Simulation summary

compound, system, method, remark, result
β-silicon nitride, "Fe interstitial, charge -2, spin 1, about Cs symmetry, nucleus: N with 4 Si at 1.80 to 1.89 Å, 2.78 Å from the atom with the most spin", HSE06, "the sign means little, as η is near 1", quadrupolar coupling constant CQ for nitrogen-14 -1.33 MHz; quadrupolar asymmetry parameter ηQ 0.95
wurtzite gallium nitride, "Ti interstitial, charge +1, spin 3/2, about C3v symmetry, nucleus: N with 4 Ga at 1.96 to 2.03 Å and 1 Ti at 2.38 Å, 2.38 Å from the atom with the most spin, mean of 3 alike", r²SCAN on HSE06 geometries, the ground state is unsure, quadrupolar coupling constant CQ for nitrogen-14 0.57 MHz; net spin within the atom's Voronoi cell 0.050 electrons
sinoite (disilicon dinitride oxide), "pair made of the H interstitial and an Al-on-Si substitution, charge +1, spin 1/2, about C1 symmetry, nucleus: N with 3 Si at 1.72 to 1.76 Å, 2.76 Å from the atom with the most spin", r²SCAN on HSE06 geometries, -, quadrupolar coupling constant CQ for nitrogen-14 -1.86 MHz; net spin within the atom's Voronoi cell 0.056 electrons
wurtzite aluminum nitride, "C interstitial, charge +1, spin 1/2, about Cs symmetry, nucleus: N with 4 Al at 1.86 to 1.91 Å, 3.73 Å from the atom with the most spin, mean of 2 alike", HSE06, "the sign means little, as η is near 1", quadrupolar coupling constant CQ for nitrogen-14 0.38 MHz; quadrupolar asymmetry parameter ηQ 0.95